DFT results

GeSi3O8 (C2), -1% uniaxial strain along [010]; DFT (PBEsol); harmonic mean of the directional hole effective masses 2.362 m₀; elastic strain energy 0.383 meV per atom; uniaxial stress (tension positive) -0.441 GPa
germanium selenide, two-dimensional structure; DFT (r2SCAN); CBM depth below vacuum 3.35 eV
W$_3$Nb$_2$S$_5$Se$_5$ (Cm); r²SCAN+SOC; density of states within about 0.4 eV of the Fermi energy 0.300 states/eV per atom
Al$_4$NPAs$_2$ (R3m), P = 3 GPa; DFT (r2SCAN); volume change -3.015 %
chromium thiophosphate (C2/m), (001)-plane biaxial strain: -1.5%; DFT-LDA (remark: doubtful); harmonic mean of the directional hole effective masses 0.972 m₀
Zn$_2$SSe (P$\bar{4}$m2); DFT (PBEsol); calculated min. direct gap 1.554 eV
SnGeSi (C2/m), (001)-plane biaxial strain: -0.5%; GFN1-xTB (tight binding); mean atomic volume 25.6 Å3/atom
niobium diselenide, two-dimensional structure, -2.4% in-plane biaxial strain; DFT (PBEsol); lowest optical phonon frequency at Γ (imaginary shown as negative) 128.3 1/cm
Al$_2$GaIn$_2$Sb$_5$ (Cm); HSE06@PBE; calculated bandgap energy 0.72 eV
TiPbLiH$_6$ (P4/nmm); vdW-DF-cx; density of states within about 0.4 eV of the Fermi energy 0.323 states/eV per atom; spin polarization near the Fermi level 69.99 %; max. atomic spin moment m$_s$ 0.651 μB
Li4Na2HgPb (P4/mmm), +1.6% biaxial strain in the (001) plane; DFT (PBEsol); strain along the (001) plane normal -0.998 %
chromium niobate (I$\bar{4}$m2), (110)-plane biaxial strain: -0.5%; DFT (PBEsol); magnetic moment 0.49 μB/atom
GeSi$_5$C$_5$Sn (Pm), (001)-plane biaxial strain: -1%; PBE+D3(BJ); mean atomic volume 12.2 Å3/atom
RbCsCl$_8$ (Pc); DFT-LDA; enthalpy of formation -1.13 eV per atom
CaCoNiAs2 (I-4m2), -1% biaxial strain in the (110) plane; DFT (PBEsol); length of lattice vector a 3.997 Å; unit-cell parameter c 9.915 Å; D$_{calc}$ 6.451 g/cm3; average nearest-neighbor distance 2.469 Å; shortest Ni–X distance (X in the first shell) 2.316 Å; distance from nickel to the furthest atom in its first coordination sphere 2.316 Å
FeAl (Pm-3m), +1% biaxial strain in the (001) plane; DFT (PBE); D$_{calc}$ 5.691 g/cm3; average nearest-neighbor distance 2.504 Å; shortest Fe–X distance (X in the first shell) 2.504 Å; distance from iron to the furthest atom in its first coordination sphere 2.504 Å; strain along the (001) plane normal -1.114 %; vs experimental value: unstrained FeAl (Pm-3m): density = 5.56 g/cm³
GeBiSbS$_4$, two-dimensional structure, +1% in-plane uniaxial strain perpendicular to the shortest lattice vector; DFT-LDA (remark: doubtful); work function 6.28 eV
GeSi$_{11}$ (Cm); DFT (PBE); length of lattice vector a 12.89 Å; length of lattice vector b 3.889 Å; unit-cell parameter c 10.99 Å; D$_{calc}$ 2.543 g/cm3; average nearest-neighbor distance 2.372 Å; β (conventional cell) 115.2 deg
cubic gallium phosphide, ε$_{biax}$ = +2% in the (110) plane, all other strains zero; GW (G0W0@PBE); calculated min. direct gap 2.317 eV; vs experimental value: unstrained GaP (zincblende, F-43m): smallest direct gap = 2.78 eV (300 K, at zone centre)
Au$_5$Ni$_3$ (P4mm); PET-OMat-S (machine-learned potential); lowest optical phonon frequency at Γ (imaginary shown as negative) 37.49 1/cm
PtAg$_3$ (Pm$\bar{3}$m); PET-OMat-S (machine-learned potential); bulk modulus B 122 GPa
TiZrMn$_2$O$_6$ (R3); DFT-LDA (remark: not the ground state); max. atomic spin moment m$_s$ 4.704 μB
Ga4PAs3 (I-42m), -3% biaxial strain in the (001) plane; DFT (PBE); strain along the (001) plane normal 2.487 %
Bi2Ga2As3Br3, sheet; r²SCAN+rVV10 (remark: doubtful); CBM depth below vacuum 4.79 eV
Y$_2$TeSe (R$\bar{3}$m); DFT (PBEsol); calculated bandgap energy 0.00 eV
Pb4HfZrSn2O12 (Amm2); HSE06@PBE; calculated min. direct gap 3.558 eV
Mn$_2$Cd$_4$S$_3$Se$_3$ (P3m1); DFT (r2SCAN); magnetic moment 0.83 μB/atom
ScB$_2$N$_3$ (Amm2); rVV10; mean atomic volume 10.4 Å3/atom
MgTiO3 (R3m); PBE0; calculated min. direct gap 5.456 eV; vs experimental value: MgTiO3 (geikielite, R-3): band gap = 3.7 eV
In$_4$P$_2$AsSb (R3m), (0001)-plane biaxial strain: -0.8%; DFT (PBE); length of lattice vector a 4.335 Å; unit-cell parameter c 43.19 Å; D$_{calc}$ 5.088 g/cm3; average nearest-neighbor distance 2.633 Å; shortest Sb–X distance (X in the first shell) 2.766 Å; distance from antimony to the furthest atom in its first coordination sphere 2.861 Å
MoW$_3$ (P2/m), +3% shear, axes [001] and [010]; DFT (PBEsol); average nearest-neighbor distance 2.695 Å; shortest Mo–X distance (X in the first shell) 2.693 Å; distance from molybdenum to the furthest atom in its first coordination sphere 2.765 Å
spinel zinc thiochromite; DFT (PBEsol); max. atomic spin moment m$_s$ 2.843 μB